Computed values

We ran HSE06//r2SCAN+rVV10 on the reaction O(surface) + F2(g) → 2 F(surface) + 1/2 O2(g) on rutile SnO2(110) fluorinated to 4.7 terminal and 4.7 bridging F/nm² and then modified by replacing 1.6 O/nm² at 2 F per O removed (1.29 nm² slab cell) (remark: not checked against measurements; a rebuilt layer, which a real surface needn't reach; sensitive to the slab's thickness) and found that its mean reaction energy (from zero up to this coverage) is -3.06 eV.

We ran harmonic transition-state theory on rev-vdW-DF2 on the cleavage of adsorbed SiHI3 into adsorbed SiHI2 and one I adatom on the Si-terminated (021) face of TiSi2 in the C49 structure (lattice constants ordered a < c < b) (remark: this method missed its lab check on barriers; the surface itself rearranges; the saddle is mainly another motion than the bond's breaking) and found that its log10 of the backward rate constant in s⁻¹ (300 °C, per site at unit coverages) is -3.6.

We ran DFT (r2SCAN) on an H atom (neighbours Ga at 1.66 Å (which has 3 O), Zn at 1.96 Å (2 O), Zn at 2.04 Å (4 O); nearest O at 2.66 and 2.67 Å) at an O vacancy holding one H (charge 0; as H on metal; the missing O was bonded to 1 Ga and 2 Zn; nearest metals Zn at 1.9 Å, Ga at 1.9 Å, Zn at 2.2 Å, Ga at 2.8 Å and Zn at 2.9 Å) in amorphous InGaZnO4 (a-InGaZnO4) (remark: not checked against measurements; a learned potential made the glass; the structure isn't a minimum in HSE06; this form is never the stable one in HSE06) and found that its isotropic ¹H hyperfine coupling is 55.2 MHz, its principal ¹H hyperfine value (smallest in size) is 49.1 MHz, its principal ¹H hyperfine value (middle in size) is 49.9 MHz and its principal ¹H hyperfine value (largest in size) is 66.4 MHz.

We ran RPBE//r2SCAN+rVV10 on the reaction Ru(C5H5)* + H2 → RuH(C5H5)* + H* (with that H on an atom that held the fragment) on TiN(111), with a full layer of O in the places of the next N, and H on one O in three, carrying the product of O-H* + RuCp2 → O-Ru(C5H5)* + CpH (in-plane cell area 0.93 nm²) (remark: not checked against measurements) and found that its activation barrier (from the adsorbed state) is 0.79 eV, its transition-state energy (relative to the separated reactants) is 0.80 eV and its reaction energy (from the separated reactants to the adsorbed products) is 0.66 eV.

We ran DFT (r2SCAN) on an Zr atom inserted into amorphous Ru50Ta50 (relaxed from the largest voids, site-averaged) (remark: not checked against measurements; a learned potential made the glass; some hops end in hardly any well) and found that its solution energy at the easiest hop's saddle (against bulk Zr) is 2.14 eV.

We ran HSE06 (partly with r2SCAN force constants) + T-matrix and Boltzmann transport on substitutional Zr on the C site in 3C-carborundum (neutral, off-site Zr, vacancy–interstitial-like, defect concentration 1×10²⁰ cm⁻³) (remark: the same calculation in r2SCAN missed its lab check; from a small supercell, whose images affect the defect strongly) and found that its mean phonon-defect scattering rate (2 THz) is 2.3 ns⁻¹, its mean phonon-defect scattering rate (3 THz) is 160 ns⁻¹, its mean phonon-defect scattering rate (4 THz) is 150 ns⁻¹, its mean phonon-defect scattering rate (6 THz) is 120 ns⁻¹, its mean phonon-defect scattering rate (8 THz) is 240 ns⁻¹ and its mean phonon-defect scattering rate (12 THz) is 180 ns⁻¹.

When the reaction Mo(NtBu)2(NMe2)2 → Mo(NtBu)(NMe2)2* + NtBu* (Mo(NtBu)2(NMe2)2 = bis(tert-butylimido)bis(dimethylamido)molybdenum) at a full inhibitor layer of acetylacetone (enol) (bound by Hacac → C5H7O2* + ½ H2; 3.3 per nm²) on Mo (110), bare (at a gas pressure of 10 Pa, in a 1.54 nm² simulation cell) is calculated with transition-state theory on optB88-vdW//r2SCAN+rVV10 (remark: not checked against measurements; from a constrained structure, not a true saddle; its electronic state is in doubt; the inhibitors move aside, over an unknown barrier; with estimated vibrations), the log10 of the rate constant of the reaction from the adsorbed state in s⁻¹ (250 °C) is -52.6.

When the reaction MoCl5 → MoCl4* + Cl* at a full inhibitor layer of aniline (bound by aniline + OH* → C6H6N* + H2O; 2.3 per nm²) on hydroxylated m-ZrO2(-111) surface (4.5 bridging OH/nm²) (in-plane cell area 1.33 nm²) is calculated with optB88-vdW//r2SCAN+rVV10 (remark: not checked against measurements; an unconfirmed saddle; other bonds change too), the transition-state energy (relative to the separated reactants) is -1.77 eV, the activation barrier (from the adsorbed state) is 0.08 eV and the shift of the transition-state energy by the inhibitor (inhibited less uninhibited surface, each at its best site) is 0.95 eV.

We ran DFT (r2SCAN) on Be at an interstitial site in bixbyite indium sesquioxide [Ia-3] (lowest-energy structure on the migration pathway) (remark: a rival form or path lies close; not checked against measurements) and found that its lowest principal value of the elastic dipole (positive if it expands the crystal) (charge +2, Fermi level at the valence band top) is 10.6 eV, its middle principal value of the elastic dipole (positive if it expands the crystal) (charge +2, Fermi level at the valence band top) is 11.1 eV and its highest principal value of the elastic dipole (positive if it expands the crystal) (charge +2, Fermi level at the valence band top) is 15.1 eV.

We ran HSE06 on r2SCAN geometries on an O atom (bonded to 1 In and 3 Zn; 2.61 Å from the defect) at an O vacancy holding two H (charge 0; as two H on metals; the missing O was bonded to 1 In, 1 Ga and 2 Zn; nearest metals Ga at 1.9 Å, Zn at 2.1 Å, Zn at 2.1 Å, In at 2.4 Å and Zn at 3.3 Å) in amorphous In-Ga-Zn oxide (In:Ga:Zn = 2:1:3) (remark: such values missed their lab check; a learned potential made the glass) and found that its quadrupole coupling C_Q of ¹⁷O is 1.63 MHz.

We ran PBEsol ΔSCF on r2SCAN+rVV10 geometries on an N atom (bonded to H, C and Si, and to Al of the surface; one of 2 alike) of intact adsorbed SiH2(NHtBu)2 on bare, unpassivated (0001) surface of the α polymorph of Al2O3 (surface coverage 0.73 nm⁻²) (remark: its lab check passed, but had no case like this; partly dissociated, with a bond stretched by over 18%; a bond of the surface opens) and found that its core-level N 1s binding energy (from the vacuum level of the adsorbate-free surface, calibrated to one measured line) is 403.55 eV.

We ran ωB97M-V/SMD//B3LYP-D4 on aqueous Si–N hydrolysis of the Si(NH2)2(OH)-NH2 cluster model of SiN_x with water as the attacking species (3 additional explicit water molecules, pure water, associative mechanism) (remark: this method missed its lab check; ωB97M-V's Si-N barriers are far below those from measured etch rates) and found that its gas-phase electronic part of the Gibbs energy barrier at 25 °C is 79.2 kJ/mol, its continuum solvation part of the Gibbs energy barrier at 25 °C is -68.5 kJ/mol, its zero-point part of the Gibbs energy barrier at 25 °C is 3.9 kJ/mol, its thermal enthalpy part of the Gibbs energy barrier at 25 °C is -3.7 kJ/mol and its entropic (-TΔS) part of the Gibbs energy barrier at 25 °C is 48.6 kJ/mol.

When the aqueous-phase conversion of [In(H2O)6]³⁺ to [In(C3H5NO2S)(H2O)4]⁺ by uptake of C3H5NO2S²⁻ and loss of 2 H2O (ligand, in any protonation state: L-cysteinate) is calculated with PBE0-D3(BJ)/SMD//B3LYP-D4 with 12 explicit outer waters (remark: the same calculation in ωB97M-V/SMD missed its lab check; the method's mean absolute error on like measurements is 2.2 log units), the log10 of the binding constant at 25 °C is 20.4.

When gaseous Et2S2⁺ (doublet, cation of: diethyl disulfide) is calculated with ωB97X-D3(BJ), the C-H bond length is 1.100 Å, the C-C bond length is 1.524 Å, the C-S bond length is 1.813 Å and the S-S distance is 1.965 Å.

We ran HSE06 on r2SCAN geometries (VASP) on Te_Ge at the (111) extrinsic stacking fault in Ge (germanium) [Fd-3m] (q = 0, with respect to the same defect in the bulk) (remark: not checked against measurements; the reference site may not be converged; a lower structure may be missing) and found that its site energy (1.2 Å from the fault's middle, in cubic stacking) is -0.386 eV, its site energy (2.0 Å from the fault's middle, in hexagonal stacking) is -0.180 eV and its site energy (5.3 Å from the fault's middle, in cubic stacking) is -0.381 eV.

When H_i defect in amorphous In-Ga oxide, cation ratio In:Ga = 2:1 (q = -1, H attached to an O that binds Ga at 2.02 Å, In at 2.14 Å and In at 2.48 Å, with the second-nearest O 1.98 Å from H) is calculated with DFT (r2SCAN) (remark: a learned potential made the glass; this method's wavenumbers just missed their lab check), the harmonic O-H stretch wavenumber is 3501 cm-1, the O-H bond length is 0.977 Å and the Bader charge of H is 0.60 e.